Within PBEsol, SbTeSe (space group C2/m) is found to have a mean bond length at the Sb site for 6-fold coordination of 3.010 Å. Sr₄BiSbBr₂ (space group P2₁/m, No. 11) ((2,2) superlattice) was studied in HSE06, where its mean bond length at the Sb site for 6-fold coordination equals 3.244 Å and its mean bond length at the Bi site for 6-fold coordination equals 3.282 Å.